{"formula": "gas-phase ion-pair formation e⁻ + SbEt2 → SbEt⁻ + C2H5⁺ + e⁻", "xc": "ωB97M-V//ωB97X-D3(BJ)", "remark": "not checked against measurements", "0 K thermochemical threshold energy [eV]": 9.07}
{"formula": "gas-phase dissociative ionization e⁻ + Hnacnac → CH3NHC(CH2)CHC(CH3)NCH3 + H⁺ + 2 e⁻", "case": "parent molecule: N,N'-dimethyl-2,4-pentanediimine (enamine)", "xc": "ωB97M-V//ωB97X-D3(BJ)", "0 K thermochemical threshold energy [eV]": 17.18}
{"formula": "reaction RuCl3(g) + e⁻ → RuCl2⁺(g) + Cl⁻(g) + e⁻", "xc": "ωB97M-V//ωB97X-D3(BJ)", "remark": "not checked against measurements", "0 K thermochemical threshold energy [eV]": 8.48}
{"formula": "the gas-phase ion-pair formation e⁻ + BHI → BH⁺ + I⁻ + e⁻", "xc": "PBE0-D3(BJ)//ωB97X-D3(BJ)", "remark": "not checked against measurements", "0 K thermochemical threshold energy [eV]": 9.76}
{"formula": "gas-phase ion-pair formation e⁻ + Ta(NtBu)(NEt2)2 → Ta(NtBu)(NEt2)⁻ + NEt2⁺ (rearranged) + e⁻", "xc": "r2SCAN-D4//ωB97X-D3(BJ)", "remark": "not checked against measurements", "0 K thermochemical threshold energy [eV]": 8.54}
{"formula": "gas-phase dissociative ionization e⁻ + CMe2 → CMe⁺ + CH3 + 2 e⁻", "xc": "CCSD(T)//ωB97X-D3(BJ)", "remark": "not checked against measurements; a ground state's spin is unsure", "0 K thermochemical threshold energy [eV]": 11.93}
{"formula": "process e⁻ + RuF3(OH) → RuF3 + OH⁻ (dissociative attachment, gas phase)", "xc": "r2SCAN-D4//ωB97X-D3(BJ)", "remark": "not checked against measurements; a ground state's spin is unsure", "0 K thermochemical threshold energy [eV]": 1.52}
{"formula": "gas-phase dissociative ionization e⁻ + TiMeCl3 → TiMeCl2 + Cl⁺ + 2 e⁻", "xc": "ωB97M-V//ωB97X-D3(BJ)", "remark": "not checked against measurements", "0 K thermochemical threshold energy [eV]": 17.01}
{"formula": "MoOFCl⁺ formation from gas-phase MoO2FCl (e⁻ + MoO2FCl → MoOFCl⁺ + O + 2e⁻)", "xc": "B2GP-PLYP-D3(BJ)//ωB97X-D3(BJ)", "remark": "not checked against measurements", "0 K thermochemical threshold energy [eV]": 15.72}
{"formula": "the gas-phase dissociative ionization e⁻ + MoO2F2 → MoOF2⁺ + O + 2 e⁻", "xc": "ωB97M-V//ωB97X-D3(BJ)", "remark": "not checked against measurements", "0 K thermochemical threshold energy [eV]": 15.68}
{"formula": "the gas-phase dissociative electron attachment e⁻ + WCpH → WH⁻ + Cp", "xc": "CCSD(T)//ωB97X-D3(BJ)", "remark": "not checked against measurements", "0 K thermochemical threshold energy [eV]": 3.14}
{"formula": "gas-phase ion-pair formation e⁻ + GeMe3(dmae) → GeMe3⁻ + dmae⁺ (rearranged) + e⁻", "case": "dmae: 2-dimethylaminoethoxo", "xc": "PBE0-D3(BJ)//ωB97X-D3(BJ)", "remark": "not checked against measurements", "0 K thermochemical threshold energy [eV]": 7.68}
{"formula": "gas-phase negative ion formation via e⁻ + GaFBr2 → GaFBr⁻ + Br", "xc": "CCSD(T)//ωB97X-D3(BJ)", "remark": "not checked against measurements", "0 K thermochemical threshold energy [eV]": 0.48}
{"formula": "gas-phase ion-pair formation e⁻ + AlMe(nPr) → AlMe⁺ + nPr⁻ + e⁻", "xc": "B2GP-PLYP-D3(BJ)//ωB97X-D3(BJ)", "remark": "not checked against measurements", "0 K thermochemical threshold energy [eV]": 9.45}
{"formula": "gas-phase dissociative ionization e⁻ + HCOOMe → O2CH + CH3⁺ + 2 e⁻", "case": "parent molecule: methyl formate", "xc": "CCSD(T)//ωB97X-D3(BJ)", "0 K thermochemical threshold energy [eV]": 13.70}
{"formula": "the gas-phase dissociative ionization e⁻ + C2H → CH⁺ + C + 2 e⁻", "case": "parent molecule: ethynyl radical", "xc": "B2GP-PLYP-D3(BJ)//ωB97X-D3(BJ)", "remark": "not checked against measurements", "0 K thermochemical threshold energy [eV]": 18.27}
{"formula": "the gas-phase dissociative electron attachment e⁻ + SiCl2(OMe) → SiCl2 + OCH3⁻", "xc": "B2GP-PLYP-D3(BJ)//ωB97X-D3(BJ)", "remark": "not checked against measurements", "0 K thermochemical threshold energy [eV]": 1.60}
{"formula": "the gas-phase dissociative electron attachment e⁻ + IrCl4 → IrCl3 + Cl⁻", "xc": "ωB97M-V//ωB97X-D3(BJ)", "remark": "not checked against measurements", "0 K thermochemical threshold energy [eV]": -1.50}
{"formula": "reaction AsFCl2(g) + e⁻ → AsCl2⁺(g) + F⁻(g) + e⁻", "xc": "ωB97M-V//ωB97X-D3(BJ)", "remark": "not checked against measurements", "0 K thermochemical threshold energy [eV]": 9.78}
{"formula": "gas-phase ion-pair formation e⁻ + Nb(NtBu)(OH)3 → Nb(NtBu)(OH)2⁺ + OH⁻ + e⁻", "xc": "ωB97M-V//ωB97X-D3(BJ)", "remark": "not checked against measurements", "0 K thermochemical threshold energy [eV]": 10.09}
{"formula": "gas-phase dissociative electron attachment e⁻ + RuMeCl3 → RuCl3⁻ + CH3", "xc": "PBE0-D3(BJ)//ωB97X-D3(BJ)", "remark": "not checked against measurements; a ground state's spin is unsure", "0 K thermochemical threshold energy [eV]": -1.60}
{"formula": "gas-phase negative ion formation via e⁻ + CClI → CCl⁻ + I", "xc": "r2SCAN-D4//ωB97X-D3(BJ)", "remark": "not checked against measurements", "0 K thermochemical threshold energy [eV]": 0.66}
{"formula": "gas-phase dissociative electron attachment e⁻ + InMeCl2 → InCl2 + CH3⁻", "xc": "B2GP-PLYP-D3(BJ)//ωB97X-D3(BJ)", "remark": "not checked against measurements", "0 K thermochemical threshold energy [eV]": 2.66}
{"formula": "gas-phase dissociative electron attachment e⁻ + In(allyl) → In⁻ + allyl", "xc": "PBE0-D3(BJ)//ωB97X-D3(BJ)", "remark": "not checked against measurements; a structure keeps a stray imaginary mode; an atom's spin-orbit lowering may be too small", "0 K thermochemical threshold energy [eV]": 1.47}